Ti-Pt-In-Bi compound Ti2Pt2InBi (#122) by rMS-RPBEl -> orientationally averaged effective hole mass (harmonic average) 0.711 m0
aluminum tin telluride (Al2SnTe) (#122) by r2SCAN (remark: doubtful) -> orientationally averaged effective hole mass (harmonic average) 0.216 m0
La3GaAl4O12 (Cm) by PBEsol (remark: doubtful) -> orientationally averaged effective hole mass (harmonic average) 1.515 m0
MoBiF6 (R-3) by HSE06 (remark: doubtful) -> orientationally averaged effective hole mass (harmonic average) 2.945 m0